According to r²SCAN, the (001) face of RuS$_{2}$ (space group Pbca, #61) has a surface energy of 1.1 J/m².

According to r²SCAN, MgMnPd (space group P4/nmm) has a volume of 16 Å³ per atom.

According to Boltzmann equation in r2SCAN, CuHg$_{2}$AlS$_{4}$ (space group I$\bar{4}$, #82) has a share of the lattice thermal conductivity that is tunnelling between modes at 300 K by the Boltzmann equation in r2SCAN of 13.26 %, a ratio of the best direction's lattice thermal conductivity to the worst's at 300 K by the Boltzmann equation in r2SCAN of 1.09, a lattice thermal conductivity in its worst direction at 300 K by the Boltzmann equation in r2SCAN of 0.83 W/(m K), a mean width of the phonons, as a share of their frequency, at 300 K by the Boltzmann equation in r2SCAN of 4.62 %, a mean lattice thermal conductivity at 300 K by the Boltzmann equation in r2SCAN of 0.88 W/(m K) and a mean lattice thermal conductivity in r2SCAN at 300 K in grains of 20 nm of 0.44 W/(m K).

According to r2SCAN with the gap of HSE06, with independent particles, MoSi$_{2}$N$_{4}$ (space group P6$_{3}$/mmc, #194) has a film's extinction coefficient k at 248 nm of 1.19 and a film's refractive index n at 248 nm of 2.05.

At the r²SCAN level, the (100) face of SrFe$_{2}$O$_{4}$ (space group P2$_{1}$, #4) shows an ionization potential of 4.2 eV.

At the HSE06 level, LiBe2BO4 (space group I-42m) (temperature: 300) shows a lattice thermal conductivity along c at 300 K by the Boltzmann equation in HSE06 of 92.08 W/(m K).

At the Boltzmann equation in r2SCAN level, CuMgVO$_{4}$(OH) (space group P2$_{1}$2$_{1}$2$_{1}$, #19) (temperature: 300) (remark: without scattering by spins) shows a mean lattice thermal conductivity in r2SCAN at 300 K of 1.67 W/(m K), a lattice thermal conductivity in its worst direction at 300 K by the Boltzmann equation in r2SCAN of 1.43 W/(m K) and a ratio of the best direction's lattice thermal conductivity to the worst's at 300 K by the Boltzmann equation in r2SCAN of 1.40.

According to r2SCAN+rVV10, Sr$_{2}$TiTaO$_{6}$ (space group Fm$\bar{3}$m, #225) has a bulk modulus of 193 GPa.

At the r2SCAN+U level, CaPbFeNbO6 (space group R3) shows a bulk modulus of 142 GPa.

According to r²SCAN, Co2NiSi6 (space group P-3m1) has a ratio of the second-greatest to the greatest of the three principal plasma energies of 1, a share of sunlight that a flat surface absorbs of 47 %, a transmittance of daylight through a film 10 nm thick of 47 %, a plasmonic quality −ε1/ε2 at 532 nm of 0.00, a reflectance at 532 nm of 33 % and a contrast of the reflectance between polarisations at 532 nm of 1 points.

At the Boltzmann equation in PET-MAD, on a structure that the potential relaxed and DFT didn't, with Li's mass set to 17 level, LiCu$_{2}$NbSe$_{4}$ (space group P$\bar{4}$2m, #111) (temperature: 300, mass of: Li, mass: 17.0) shows a mean lattice thermal conductivity at 300 K by the Boltzmann equation in a learned potential, with one element's mass changed of 4.23 W/(m K), a lattice thermal conductivity in its best direction at 300 K by the Boltzmann equation in a learned potential, with one element's mass changed of 5.52 W/(m K), a lattice thermal conductivity in its worst direction at 300 K by the Boltzmann equation in a learned potential, with one element's mass changed of 1.66 W/(m K), a ratio of the best direction's lattice thermal conductivity to the worst's at 300 K by the Boltzmann equation in a learned potential, with one element's mass changed of 3.33, a mean lattice thermal conductivity with one isotope of each element at 300 K by the Boltzmann equation in a learned potential, with one element's mass changed of 4.30 W/(m K) and a mean width of the phonons, as a share of their frequency, at 300 K by the Boltzmann equation in a learned potential, with one element's mass changed of 2.28 %.

At the HSE06 level, CsCuPTe2Se (space group P21/c) (temperature: 300) shows a lattice thermal conductivity in its best direction at 300 K by the Boltzmann equation in HSE06 of 0.40 W/(m K), a mean lattice thermal conductivity with one isotope of each element at 300 K by the Boltzmann equation in HSE06 of 0.27 W/(m K), a share of the heat-carrying phonons' scattering that is by four-phonon collisions at 300 K by the Boltzmann equation in HSE06 of 21.0 %, a free path beyond which half of the heat is carried at 300 K by the Boltzmann equation in HSE06 of 7.0 nm, a lattice thermal conductivity along a at 300 K by the Boltzmann equation in HSE06 of 0.29 W/(m K) and a lattice thermal conductivity along b at 300 K by the Boltzmann equation in HSE06 of 0.24 W/(m K).

At the PBEsol+DMFT at 600 K with no U on the anions level, MnFe$_{2}$O$_{5}$ (space group C2/c, #15) (double counting: following, bands: pbesol, kelvin: 600, wavelength: 633) shows a gap of the paramagnet in DMFT's optics of 1.2 eV, a reflectance at 633 nm by DMFT of 23 %, an absorption coefficient at 633 nm by DMFT of 12.5 per μm, a photon energy at which an insulator's absorption reaches 5 per μm by DMFT of 1.5 eV and a solar absorptance of a 200 nm film by DMFT of 63 %.

At the r²SCAN level, Pb$_{3}$MgS$_{4}$ (space group P4/mmm, #123) shows a formation energy of -0.8 eV per atom.

According to r²SCAN, the (001) face of KAgTa$_{2}$Si$_{4}$O$_{14}$ (space group Cmm2, #35) has a surface energy of 0.6 J/m².

At the LDA against the same mixture relaxed again level, BaGa3AlThN6 (space group P1) (compare: mixture) shows an energy in LDA above the mixture of its competing phases of 98 meV per atom.

According to DD-r2SCANH with spin-orbit coupling, Co$_{3}$RhO$_{6}$ (space group R3, #146) has an excess of the least direct gap over the band gap by DD-r2SCANH of 0.09 eV.

According to G₀W₀@r2SCAN (with r2SCAN's spin-orbit coupling added), NaSr$_{2}$SbO (space group P4/mmm, #123) has a calculated least direct gap by G0W0 with spin-orbit coupling of 1.42 eV and a calculated excess of the least direct gap over the band gap by G0W0 with spin-orbit coupling of 0.00 eV.

According to r²SCAN, LiNiAl$_{4}$As$_{2}$ (space group R$\bar{3}$m, #166) has a formation energy of -0.6 eV per atom.

At the HSE06+D3 level, BeSiS$_{3}$ (space group Cmc2$_{1}$, #36) shows a calculated band gap of 2.6 eV.

At the r²SCAN level, Ag2HgGeSeS3 (space group Cm) shows a bulk modulus of 53 GPa.

At the HSE06+D3 level, CdZnTeSe (space group R3m, #160) shows a formation energy of -0.6 eV per atom.

At the AMSET without the carriers' screening of phonons (r2SCAN's bands fitted to HSE06's, with spin-orbit coupling) level, ZnSb$_{2}$ (space group P2$_{1}$/c, #14) (temperature: 600, bands: hse06, carriers: holes, doping: 19) shows a rate at which polar phonons scatter holes in the pure crystal at 600 K of 16.5 per ps and a Seebeck coefficient with 10¹⁹ holes per cm³ at 600 K by AMSET of 326 μV/K.

At the r2SCAN+rVV10 level, CuHgZnAlTe$_{4}$ (space group I$\bar{4}$, #82) shows a density of 6.20 g/cm³, an energy above competing phases of 6 meV/atom and a cohesive energy of 2.91 eV/atom.

At the r2SCAN+DMFT at 600 K with no U on the anions, paramagnetic, from the conductivity under 0.5 eV level, Sr$_{3}$LaTi$_{4}$N$_{8}$ (space group P2$_{1}$/m, #11) shows a plasma energy of the conductivity under 0.5 eV by DMFT of 2.38 eV.

Measurements on PbTiO3 (P4mm) find a formation enthalpy of -1198.7 kJ/mol, or -2.4847 eV/atom (macedonite, 298.15 K). At the r2SCAN+rVV10 level, tetragonal PbTiO3 (space group P4mm) shows a formation energy of -2.6 eV per atom.

According to r²SCAN, Ti$_{2}$MoC$_{3}$ (space group Immm, #71) has a formation energy of -0.7 eV per atom.

At the isotropic Eliashberg theory in PBEsol level, B5CN4 (space group I-4) shows a superconducting temperature by isotropic Eliashberg theory of 42.9 K.

At the r²SCAN level, LaAcO$_{2}$Te (space group Cmcm, #63) shows an electronic permittivity by r2SCAN of 5.88.

According to G₀W₀@r2SCAN, with spin-orbit coupling where it matters, at 300 K, Zn$_{2}$SiO$_{4}$ phase II has a density-of-states mass of the holes by G0W0 of 14.70 mₑ.

According to r²SCAN, the (101) surface of Na8CaPd (space group Cmcm) has a surface energy of 0.3 J/m².

According to PBEsol, TaRe$_{2}$B (space group Cmcm, #63) has a density of 18.13 g/cm³, an energy above competing phases of 25 meV/atom and a states at Fermi level of 0.29 per eV per atom.